First-principles data

With r2SCAN on r2SCAN+rVV10 geometries, we obtain for an S atom (bonded to 3 Co of the surface) of reacted COS (split into CO (on Co) and S (on Co)) on bare Co(0001) (coverage 1.19 per nm²) (remark: other products may be lower) a net Bader charge of the sulfur atom in the ground state of -0.59 e, a Bader charge on core-ionised S, counting the hole's positive charge of -0.52 e and a gain in QTAIM electron population of the adsorbate due to the core hole (exaggerates the charge transfer) of 0.94. With r2SCAN, we obtain for an additional S atom in a-W2N (in one cell, at the highest saddle of the easiest endless path, with nearby atoms W 2.28, W 2.28, W 2.32, W 2.36, N 2.40, N 2.58, W 2.86 Å away) (remark: a learned potential made the glass) a QTAIM charge on S of -0.99 e, a rough estimate of the partial volume of sulfur of 15.3 Å^3 and a largest shift in a host atom's position (one tungsten atom) of 0.55 Å. With r2SCAN, we obtain for interstitial S diffusion in nickel silicide NiSi (Pnma, no. 62) (ground state S on an Ni site with that Ni atom ejected, highest saddle for diffusion in the (100) plane, S coordinated by 4 Si and 3 Ni, host Ni relaxed off lattice sites) a net Bader charge of sulfur of -1.05 e and a sulfur atomic volume V from Bader partitioning of 15.5 Å^3. With r2SCAN, we obtain for an extra S atom in amorphous Ta2N (in one cell, at the highest saddle of the easiest endless path, with nearby atoms Ta 2.23, Ta 2.26, Ta 2.30, Ta 2.53, Ta 2.68 Å away) (remark: a learned potential made the glass) a QTAIM charge on S of -1.41 e, a rough estimate of the partial volume of sulfur of 19.7 Å^3 and a largest shift in a host atom's position (one tantalum atom) of 0.60 Å. With r2SCAN, we obtain for S on N's site next to interstitial H in BN (F-43m) (charge 0, atom: S with 4 B at 1.77 to 2.00 Å, part of the defect) a net Bader charge on S in the ground state of -1.32 e. Calculations on a pair made of a substitutional Se impurity at the S site and a substitutional Ti impurity at the Mo site in molybdenite (MoS2) (P63/mmc, no. 194) (2H polytype, experimental lattice constants, charge state -2) with r2SCAN yield an average Bader charge of 3 S atoms 2.5 Å from the defect center of -0.74 e, an average Bader charge of 2 Mo atoms 2.6 Å from the defect center of 1.17 e, a mean Bader charge on the 2 S atoms in the lower-valued of 2 groups at 3.4 Å from the defect centre of -0.74 e, a q_Bader(S) at 3.4 Å from the defect centre (mean of 2 atoms, higher-valued of 2 distinct sets there) of -0.66 e, an average Bader charge of 2 Mo atoms 3.4 Å from the defect center of 1.22 e and an average Bader charge of 2 S atoms 4.1 Å from the defect center of -0.65 e. Calculations on a surface S atom (bonded to Ge, and to Mo of the adsorbate; 0.1 Å above the adsorbate-free surface's top heavy atom) beside the adsorbed product of the step S-H* + MoO2Cl2 → S-MoO2Cl* + HCl on SH- and H-passivated Ge(100)-2×1 (one of each per dimer, SH lining one side of the row and H the other) (adsorbed at a surface density of 0.78 × 10¹⁴ per cm²) with r2SCAN on r2SCAN+rVV10 geometries (remark: the product may have lower forms; less sure, as electrons probably drifted into a level that the hole pulls down) yield a Bader charge on core-ionised S, counting the hole's positive charge of -0.44 e. Calculations on an S atom (in C2H5S; bonded to C, and to Al of the surface) of reacted EtSH (split into C2H5S (on Al) and H (on O)) on bare amorphous Al2O3 substrate (adsorbed at a surface density of 0.90 × 10¹⁴ per cm²) with r2SCAN on r2SCAN+rVV10 geometries (remark: one small patch, and a learned potential made the glass; other products may be lower) yield a net Bader charge of the sulfur atom in the ground state of -0.81 e, a Bader charge on core-ionised S, counting the hole's positive charge of -0.40 e and a gain in QTAIM electron population of the adsorbate due to the core hole (exaggerates the charge transfer) of 0.16.